When tetragonal ScZr2Nb12 in I4/mmm, tetragonal is calculated with r2SCAN, the E_f is 0.03 eV per atom.
We ran r2SCAN on Ga6ON5 in P3m1 and found that its E_f is -0.79 eV per atom.
We ran r2SCAN on rhombohedral ordered CdSe0.5S0.5 in R3m, rhombohedral and found that its E_f is -0.78 eV per atom.
We ran r2SCAN on hexagonal LiMo3O6 in P6_322, hexagonal and found that its E_f is -2.03 eV per atom.
When rhombohedral Na2Nd3Te2Se3 in R3m, rhombohedral is calculated with r2SCAN, the E_f is -1.82 eV per atom.
When cubic Fe2Al3Si in Fd-3m, cubic is calculated with r2SCAN, the E_f is -0.26 eV per atom.
When hcp Co is calculated with r2SCAN, the E_f is 0.03 eV per atom. Measurements on Co (β, fcc, Fm-3m) find a formation enthalpy of 0.11 kcal/mol (298 K, relative to α hexagonal Co).
We ran r2SCAN on cubic VMo in Fd-3m, cubic and found that its E_f is -0.11 eV per atom.
When tetragonal PtSe in P4_2/mmc, tetragonal is calculated with r2SCAN+D4, the E_f is -0.37 eV per atom.
When monoclinic Cd2B9N9 in P2/m, monoclinic is calculated with r2SCAN, the E_f is -1.21 eV per atom.
We ran r2SCAN+D4 on GaSiS in R-3m and found that its E_f is -0.49 eV per atom.
When tetragonal Li3LaBi2Te2O12 in I4_1/acd, tetragonal is calculated with r2SCAN, the E_f is -1.86 eV per atom.
When orthorhombic Nb2CH2 in Fdd2, orthorhombic is calculated with r2SCAN, the E_f is -0.35 eV per atom.
When monoclinic Hf2TiS6 in C2/m, monoclinic is calculated with rev-vdW-DF2, the E_f is -1.55 eV per atom.
When orthorhombic Cs2TlCuSnTe4 in P2_12_12_1, orthorhombic is calculated with r2SCAN, the E_f is -0.65 eV per atom.
We ran r2SCAN+rVV10 on orthorhombic LuIn2S4 in Imma, orthorhombic and found that its E_f is -1.22 eV per atom.
We ran r2SCAN on triclinic Mg5Ga6O14 in P-1, triclinic and found that its E_f is -2.45 eV per atom.
We ran r2SCAN on triclinic SrPbLa2Ni2Ru2O12 in P1, triclinic and found that its E_f is -2.09 eV per atom.
When K3NaMg2Si2O8 in Pca21 is calculated with r2SCAN+rVV10, the E_f is -2.70 eV per atom.
We ran r2SCAN on orthorhombic CaLaAgSb2 in Cmc2_1, orthorhombic and found that its E_f is -1.00 eV per atom.
We ran r2SCAN on hexagonal AlHf6N4 in P6_3/mmc, hexagonal and found that its E_f is -1.50 eV per atom.
When tetragonal Li2BeSiS4 in P-42c, tetragonal is calculated with HSE06, the E_f is -1.14 eV per atom.
We ran r2SCAN+rVV10 on rhombohedral Ba6CoIn2Ta3O18 in R-3m, rhombohedral and found that its E_f is -2.98 eV per atom.
We ran r2SCAN+rVV10 on In2BiSe in I41/amd and found that its E_f is -0.30 eV per atom.